Simulation summary

* trigonal WHfCN (P3m1): GGA-PBEsol density of states within about 0.2 eV of the Fermi level 0.364 states/eV per atom, mean Fermi velocity 3.665 10⁵ m/s, shear modulus (Hill average) 195.9 GPa, Young's modulus (Hill average) 485.6 GPa, elastic constant C11 567.0 GPa, elastic constant C12 200.2 GPa
* hexagonal niobium phosphide (P-6m2): r²SCAN density of states within about 0.2 eV of the Fermi level 0.218 states/eV per atom, mean Fermi velocity 3.478 10⁵ m/s, Drude plasma energy (mean over directions) 2.196 eV, Drude plasma energy (in the basal plane) 1.953 eV, Drude plasma energy (along c) 2.614 eV, resistivity times mean free path, ρλ (mean over directions) 44.48 10⁻¹⁶ Ω m²
* Zr (Fm-3m): r²SCAN density of states within about 0.2 eV of the Fermi level 1.407 states/eV per atom, mean Fermi velocity 5.006 10⁵ m/s, shear modulus (Hill average) 33.93 GPa, Young's modulus (Hill average) 90.31 GPa, elastic constant C11 113.8 GPa, elastic constant C12 76.68 GPa; vs lab value: Zr (P63/mmc): Young's modulus 96.5 GPa (297 K, crystal bar); Zr (hcp, P63/mmc): shear modulus 35 GPa
* trigonal TiTa2C3 (P-3m1): GGA-PBEsol density of states within about 0.2 eV of the Fermi level 0.314 states/eV per atom, Drude plasma energy (mean over directions) 6.675 eV, Drude plasma energy (in the basal plane) 6.635 eV, Drude plasma energy (along c) 6.755 eV, resistivity times mean free path, ρλ (mean over directions) 8.710 10⁻¹⁶ Ω m², resistivity times mean free path, ρλ (in the basal plane) 8.775 10⁻¹⁶ Ω m²
* cubic SnCo (Pm-3m): r²SCAN density of states within about 0.2 eV of the Fermi level 0.292 states/eV per atom, spin polarisation near the Fermi level 40.36 %, largest spin moment on one atom 1.108 μB, Drude plasma energy (mean over directions) 5.211 eV, resistivity times mean free path, ρλ (mean over directions) 15.08 10⁻¹⁶ Ω m²
* tetragonal calcium digermanide (I4/mmm): GGA-PBEsol density of states within about 0.2 eV of the Fermi level 0.489 states/eV per atom, mean Fermi velocity 5.915 10⁵ m/s
* hexagonal titanium monoxide (P-6m2): GGA-PBE (remark: doubtful) density of states within about 0.2 eV of the Fermi level 0.033 states/eV per atom
* cubic copper (Fm-3m): LDA (VWN)+SOC density of states within about 0.2 eV of the Fermi level 0.296 states/eV per atom, mean Fermi velocity 10.95 10⁵ m/s
* LaAg (Pm-3m), on the lattice of ScAg: GGA-PBEsol density of states within about 0.2 eV of the Fermi level 0.981 states/eV per atom, mean Fermi velocity 5.887 10⁵ m/s, Drude plasma energy (mean over directions) 7.438 eV, resistivity times mean free path, ρλ (mean over directions) 6.137 10⁻¹⁶ Ω m²
* Ru2RhNi (P3m1): GGA-PBE density of states within about 0.2 eV of the Fermi level 1.172 states/eV per atom, mean Fermi velocity 3.440 10⁵ m/s
* tetragonal tantalum trialuminide (P4/mmm): LDA density of states within about 0.2 eV of the Fermi level 0.414 states/eV per atom, mean Fermi velocity 5.897 10⁵ m/s
* hexagonal MoHfN2 (P-6m2): GGA-PBEsol density of states within about 0.2 eV of the Fermi level 0.609 states/eV per atom, mean Fermi velocity 2.925 10⁵ m/s, shear modulus (Hill average) 132.7 GPa, Young's modulus (Hill average) 348.6 GPa, elastic constant C11 503.3 GPa, elastic constant C12 202.9 GPa
* tetragonal Ga3Ta (I4/mmm), +1.2% biaxial strain in the (001) plane: PBEsol+SOC density of states within about 0.2 eV of the Fermi level 0.206 states/eV per atom
* CsCl-type ZnY: BLYP density of states within about 0.2 eV of the Fermi level 1.186 states/eV per atom, mean Fermi velocity 2.924 10⁵ m/s
* fcc Ir (Fm-3m): WC density of states within about 0.2 eV of the Fermi level 0.913 states/eV per atom, mean Fermi velocity 7.900 10⁵ m/s
* hexagonal tungsten monoboride (P-6m2): r²SCAN density of states within about 0.2 eV of the Fermi level 0.804 states/eV per atom, mean Fermi velocity 4.422 10⁵ m/s